Q: What does r²SCAN give for the Eu-Pt compound EuPt2 [Fd-3m]?
A: The 5d orbital population per Eu atom (occupied states) is 1.7, the normalized first moment of the occupied Eu 5d projected density of states about E_F is -3.44 eV, the 4f orbital population per Eu atom (occupied states) is 6.8, the normalized first moment of the occupied Eu 4f projected density of states about E_F is -0.33 eV, the 5d orbital population per Pt atom (occupied states) is 8.9 and the normalized first moment of the occupied Pt 5d projected density of states about E_F is -3.39 eV.

Q: What does r²SCAN give for the La-Y-Sc compound La5Y6Sc [C2/m]?
A: The 3d orbital population per Sc atom (occupied states) is 1.6 and the normalized first moment of the occupied Sc 3d projected density of states about E_F is -0.74 eV.

Task: estimate the r²SCAN result for the Y-Zn-In-Al compound Y4Zn2InAl [R-3m].
Answer: 5p orbital population per In atom (occupied states) 2.7, normalized first moment of the occupied In 5p projected density of states about E_F -1.87 eV, 3p orbital population per Al atom (occupied states) 2.6 and normalized first moment of the occupied Al 3p projected density of states about E_F -1.82 eV

Q: What does r2SCAN+U give for the barium samarium copper oxide Ba4Sm2Cu2O9 [P-4n2]?
A: The 5p orbital population per Ba atom (occupied states) is 5.9, the band center ε_5p − E_VBM of occupied Ba states is -11.13 eV, the 5d orbital population per Sm atom (occupied states) is 1.3, the band center ε_5d − E_VBM of occupied Sm states is -2.57 eV, the 3d orbital population per Cu atom (occupied states) is 9.3 and the band center ε_3d − E_VBM of occupied Cu states is -3.65 eV.

Task: estimate the r²SCAN result for Ta12O29(AsO4) [C2].
Answer: 5d orbital population per Ta atom (occupied states) 2.3, normalized first moment of the occupied Ta 5d projected density of states about E_F -3.80 eV, 4s orbital population per As atom (occupied states) 0.5, normalized first moment of the occupied As 4s projected density of states about E_F -8.76 eV, 4p orbital population per As atom (occupied states) 1.1 and normalized first moment of the occupied As 4p projected density of states about E_F -5.00 eV

Task: estimate the r²SCAN result for CuTi4N2S [P-6m2].
Answer: 3d orbital population per Cu atom (occupied states) 9.7, normalized first moment of the occupied Cu 3d projected density of states about E_F -2.97 eV, 3d orbital population per Ti atom (occupied states) 2.7, normalized first moment of the occupied Ti 3d projected density of states about E_F -2.82 eV, 2p orbital population per N atom (occupied states) 4.2 and normalized first moment of the occupied N 2p projected density of states about E_F -5.61 eV

Task: estimate the r²SCAN result for MgMnSn4 [I4/mcm].
Answer: 3d orbital population per Mn atom (occupied states) 5.7, normalized first moment of the occupied Mn 3d projected density of states about E_F -2.81 eV, 5s orbital population per Sn atom (occupied states) 1.6, normalized first moment of the occupied Sn 5s projected density of states about E_F -6.95 eV, 5p orbital population per Sn atom (occupied states) 2.8 and normalized first moment of the occupied Sn 5p projected density of states about E_F -3.07 eV

Task: estimate the r²SCAN result for the Y-Co-Cu-Al compound Y2CoCuAl4 [Amm2].
Answer: 3p orbital population per Al atom (occupied states) 2.3 and normalized first moment of the occupied Al 3p projected density of states about E_F -2.81 eV

Task: estimate the r2SCAN+rVV10 result for MoTe4Br [P-1].
Answer: 4d orbital population per Mo atom (occupied states) 5.4, band center ε_4d − E_VBM of occupied Mo states -2.34 eV, 5s orbital population per Te atom (occupied states) 1.9, band center ε_5s − E_VBM of occupied Te states -11.11 eV, 5p orbital population per Te atom (occupied states) 3.9 and band center ε_5p − E_VBM of occupied Te states -2.98 eV

Q: What does r2SCAN+rVV10 give for palladium ditelluride [Cmc21]?
A: The 4d orbital population per Pd atom (occupied states) is 9.1, the normalized first moment of the occupied Pd 4d projected density of states about E_F is -4.04 eV, the 5s orbital population per Te atom (occupied states) is 1.9, the normalized first moment of the occupied Te 5s projected density of states about E_F is -11.71 eV, the 5p orbital population per Te atom (occupied states) is 4.1 and the normalized first moment of the occupied Te 5p projected density of states about E_F is -3.37 eV.

Q: What does r²SCAN give for lead bismuth oxybromide [Cmcm]?
A: The 6s orbital population per Pb atom (occupied states) is 1.9, the band center ε_6s − E_VBM of occupied Pb states is -5.58 eV, the 6p orbital population per Pb atom (occupied states) is 1.0, the band center ε_6p − E_VBM of occupied Pb states is -2.80 eV, the 6s orbital population per Bi atom (occupied states) is 1.7 and the band center ε_6s − E_VBM of occupied Bi states is -8.55 eV.

Task: estimate the r²SCAN result for the praseodymium zinc palladium oxide Pr2ZnPdO6 [P21/c].
Answer: 5d orbital population per Pr atom (occupied states) 1.2, band center ε_5d − E_VBM of occupied Pr states -2.90 eV, 3d orbital population per Zn atom (occupied states) 9.9, band center ε_3d − E_VBM of occupied Zn states -4.86 eV, 4d orbital population per Pd atom (occupied states) 7.9 and band center ε_4d − E_VBM of occupied Pd states -3.53 eV

Task: estimate the r²SCAN result for the Mg-Ga-Sn compound Mg5Ga4Sn [P4/mmm].
Answer: 4s orbital population per Ga atom (occupied states) 1.5, normalized first moment of the occupied Ga 4s projected density of states about E_F -5.99 eV, 4p orbital population per Ga atom (occupied states) 2.8, normalized first moment of the occupied Ga 4p projected density of states about E_F -3.02 eV, 5s orbital population per Sn atom (occupied states) 1.7 and normalized first moment of the occupied Sn 5s projected density of states about E_F -7.28 eV

Q: What does r²SCAN give for the Pd-Mn-In compound Pd2MnIn [Fm-3m]?
A: The 4d orbital population per Pd atom (occupied states) is 9.4, the normalized first moment of the occupied Pd 4d projected density of states about E_F is -3.31 eV, the 3d orbital population per Mn atom (occupied states) is 5.4, the normalized first moment of the occupied Mn 3d projected density of states about E_F is -3.40 eV, the 5s orbital population per In atom (occupied states) is 1.2 and the normalized first moment of the occupied In 5s projected density of states about E_F is -6.47 eV.

Q: What does r²SCAN give for strontium selenite [P21/m]?
A: The 4p orbital population per Se atom (occupied states) is 2.1, the band center ε_4p − E_VBM of occupied Se states is -4.80 eV, the 2p orbital population per O atom (occupied states) is 5.0 and the band center ε_2p − E_VBM of occupied O states is -2.43 eV.

Q: What does r2SCAN+rVV10 give for the iron niobium telluride FeNb4Te4 [Pbam]?
A: The 3d orbital population per Fe atom (occupied states) is 6.7, the normalized first moment of the occupied Fe 3d projected density of states about E_F is -2.76 eV, the 4d orbital population per Nb atom (occupied states) is 4.3, the normalized first moment of the occupied Nb 4d projected density of states about E_F is -2.47 eV, the 5s orbital population per Te atom (occupied states) is 1.8 and the normalized first moment of the occupied Te 5s projected density of states about E_F is -11.38 eV.

Task: estimate the r2SCAN+U result for the potassium bismuth plutonium oxide K2BiPuO6 [Fm-3m].
Answer: 3p orbital population per K atom (occupied states) 6.0, band center ε_3p − E_VBM of occupied K states -12.52 eV, 6s orbital population per Bi atom (occupied states) 1.7, band center ε_6s − E_VBM of occupied Bi states -8.36 eV, 6p orbital population per Bi atom (occupied states) 1.2 and band center ε_6p − E_VBM of occupied Bi states -4.34 eV

Task: estimate the r²SCAN result for YRh3B2 [P6/mmm].
Answer: 4d orbital population per Y atom (occupied states) 1.9, normalized first moment of the occupied Y 4d projected density of states about E_F -2.91 eV, 4d orbital population per Rh atom (occupied states) 8.2, normalized first moment of the occupied Rh 4d projected density of states about E_F -3.32 eV, 2p orbital population per B atom (occupied states) 2.4 and normalized first moment of the occupied B 2p projected density of states about E_F -4.33 eV

Q: What does r2SCAN+rVV10 give for the silver gold telluride Ag5AuTe6 [P-1]?
A: The 4d orbital population per Ag atom (occupied states) is 9.8, the normalized first moment of the occupied Ag 4d projected density of states about E_F is -4.53 eV, the 5d orbital population per Au atom (occupied states) is 9.6, the normalized first moment of the occupied Au 5d projected density of states about E_F is -4.70 eV, the 5s orbital population per Te atom (occupied states) is 1.9 and the normalized first moment of the occupied Te 5s projected density of states about E_F is -11.48 eV.

Q: What does r²SCAN give for the lanthanum copper germanide LaCu6Ge2 [P4/mmm]?
A: The 5d orbital population per La atom (occupied states) is 2.3, the normalized first moment of the occupied La 5d projected density of states about E_F is -2.70 eV, the 4f orbital population per La atom (occupied states) is 0.2, the normalized first moment of the occupied La 4f projected density of states about E_F is -2.04 eV, the 3d orbital population per Cu atom (occupied states) is 9.8 and the normalized first moment of the occupied Cu 3d projected density of states about E_F is -3.15 eV.

Q: What does r²SCAN give for the barium strontium magnesium fluoride BaSrMg2F8 [I-4]?
A: The 5p orbital population per Ba atom (occupied states) is 5.9, the band center ε_5p − E_VBM of occupied Ba states is -7.80 eV, the 2p orbital population per F atom (occupied states) is 5.8 and the band center ε_2p − E_VBM of occupied F states is -0.93 eV.

Task: estimate the r²SCAN result for the scandium tin fluoride ScSnF5 [C2/c].
Answer: 2p orbital population per F atom (occupied states) 5.6 and band center ε_2p − E_VBM of occupied F states -3.83 eV

Task: estimate the r²SCAN result for the lanthanum zinc oxide La2ZnO2 [I4/mmm].
Answer: 2p orbital population per O atom (occupied states) 4.7 and normalized first moment of the occupied O 2p projected density of states about E_F -5.00 eV

Q: What does r2SCAN+U give for LiGaNpCl6 [P42nm]?
A: The 4s orbital population per Ga atom (occupied states) is 1.9, the band center ε_4s − E_VBM of occupied Ga states is -2.33 eV, the 4p orbital population per Ga atom (occupied states) is 0.8, the 6d orbital population per Np atom (occupied states) is 2.1, the 5f orbital population per Np atom (occupied states) is 3.8 and the band center ε_5f − E_VBM of occupied Np states is -1.82 eV.